Task: estimate the LDA result for AlGaN2 in R-3m.
Answer: volume per atom 9 A^3/atom

Q: What does optB88-vdW give for CaIn2Se4 in I422?
A: The volume per atom is 28 A^3/atom.

Q: What does LDA give for triclinic GaAlZn2Ag2Se6 in P1, #1?
A: The volume per atom is 23 A^3/atom.

Task: estimate the PET-OMat-S (machine-learned potential) result for Cu2Ni in Cmcm.
Answer: volume per atom 11 A^3/atom